{"formula": "C8H10N2O6", "sg": "No. 1", "case": "+1.2% uniaxial strain along [100]", "xc": "HSE06+D3(BJ)", "calculated bandgap [eV]": 4.39}
{"formula": "Au2HgSiSe3Te", "sg": "No. 8", "xc": "sX-LDA", "calculated bandgap [eV]": 0.21}
{"formula": "CoAg2Al2", "sg": "No. 160", "case": "no spin", "xc": "r2SCAN", "calculated bandgap [eV]": 0.00}
{"formula": "LuZr4TiGe4", "sg": "No. 83", "xc": "HISS+SOC", "calculated bandgap [eV]": 0.00}